Calculated properties

PET-OMat-S (machine-learned potential) run on full-Heusler Co2MnSi, iridium on the cobalt site, site fraction 1/16 finished: substitution energy E_sub = 0.13 eV
PBEsol run on Tl2CrFeF6 (space group I4/mmm), Zn substituting for Tl, 1 in 6 finished: substitution energy E_sub = 1.56 eV
HSE06 run on GeSb4S7 (space group P-3m1, trigonal), silver on the germanium site, site fraction 1/4 (remark: doubtful: it includes the strain energy of another functional's geometry) finished: substitution energy E_sub = 0.22 eV
TM run on CoFe3Nb2 (space group R-3m, rhombohedral), ruthenium on the iron site, site fraction 1/12 (remark: doubtful: it includes the strain energy of another functional's geometry) finished: substitution energy E_sub = 0.08 eV
HSE06 run on La2Ir3AgSb4 (space group C222), As substituting for Sb (site 3 of 3), 1 in 12 (remark: doubtful: it includes the strain energy of another functional's geometry) finished: substitution energy E_sub = -0.02 eV
r²SCAN run on akimotoite (MgSiO3) (space group R-3), Ru substituting for Mg, 1 in 14 finished: substitution energy E_sub = 6.14 eV
PBEsol run on Cu2SiTe4 (space group P-42m, tetragonal), silver on the copper site, site fraction 1/8 finished: substitution energy E_sub = 0.19 eV
HSE06+D3(BJ) run on Sn3HfS4Se4 (space group P1, triclinic), chlorine on the sulfur site (site 1 of 3), site fraction 1/12 finished: substitution energy E_sub = -0.48 eV
HSE06 run on Ga2CuAuO4 (space group P-6m2, hexagonal), silver on the copper site, site fraction 1/4 finished: substitution energy E_sub = 0.79 eV
PET-OMat-S (machine-learned potential) run on Au4Ti (space group C2/m, monoclinic), nickel on the titanium site, site fraction 1/6 finished: substitution energy E_sub = 1.83 eV
PBEsol run on Ag3Ti3S8 (space group R-3m, rhombohedral), niobium on the titanium site, site fraction 1/6 finished: substitution energy E_sub = 0.92 eV
r²SCAN run on hafnium germanate (space group I41/a, tetragonal), manganese on the germanium site, site fraction 1/4 finished: substitution energy E_sub = 0.58 eV
HSE06 run on Zr2BiNaO6 (space group R3, rhombohedral), nitrogen on the oxygen site (4-fold site), site fraction 1/18 finished: substitution energy E_sub = 5.19 eV
r²SCAN-L run on Al3Cu2La (space group P6/mmm, hexagonal), silver on the copper site, site fraction 1/18 (remark: doubtful: it includes the strain energy of another functional's geometry) finished: substitution energy E_sub = 0.41 eV
SG4 run on sodium carbide (space group Immm, orthorhombic), lithium on the sodium site, site fraction 1/16 finished: substitution energy E_sub = -0.19 eV
MS-PBEl run on Mn5Si3-type Zr5Si3, silver on the zirconium site (8-fold site), site fraction 1/20 (remark: doubtful: it includes the strain energy of another functional's geometry) finished: substitution energy E_sub = 2.04 eV
HSE06 run on TlCuS (space group P4/nmm), Pd substituting for Cu, 1 in 8 (remark: doubtful: it includes the strain energy of another functional's geometry) finished: substitution energy E_sub = 0.53 eV
optB88-vdW run on Pt2AgSe4 (space group P2/m), Cl substituting for Se (next to 1 Ag and 3 Pt), 1 in 16 (remark: doubtful: it includes the strain energy of another functional's geometry) finished: substitution energy E_sub = 0.26 eV
WC run on AlGa5P6 (space group Pmm2, orthorhombic), selenium on the phosphorus site (site 1 of 4), site fraction 1/12 finished: substitution energy E_sub = 0.63 eV
PBEsol run on HfPdAgIn (space group F-43m), Zn substituting for In, 1 in 8 (remark: doubtful) finished: substitution energy E_sub = 0.28 eV
LDA run on AlCoSi (space group P21/m, monoclinic), palladium on the cobalt site, site fraction 1/12 (remark: doubtful: it includes the strain energy of another functional's geometry) finished: substitution energy E_sub = 0.62 eV
PBEsol run on bismuth platinate pyrochlore, cadmium on the bismuth site, site fraction 1/8 finished: substitution energy E_sub = -0.16 eV
r²SCAN run on GaCo2Ir (space group F-43m, cubic), manganese on the cobalt site (next to 4 Co and 4 Ir), site fraction 1/16 (remark: doubtful: it includes the strain energy of another functional's geometry) finished: substitution energy E_sub = -1.46 eV
PBEsol run on CdPb3SSe3 (space group P1, triclinic), silver on the cadmium site, site fraction 1/4 finished: substitution energy E_sub = 1.26 eV